| crystal | case | theory | remark | ²⁷Al isotropic hyperfine coupling constant [MHz] | b(²⁷Al) = (A_∥ − A_iso)/2 [MHz] |
|---|---|---|---|---|---|
| sapphire (Al2O3) | C-for-Al substitution complexed with a C-for-O substitution, charge 0, spin 1/2, about C1 symmetry, nucleus: Al with 5 O at 1.84 to 2.00 Å and 1 C at 2.06 Å, 2.06 Å from the atom with the most spin | r²SCAN on HSE06 geometries | the isotropic part lacks core polarization | 51.8 | 8.24 |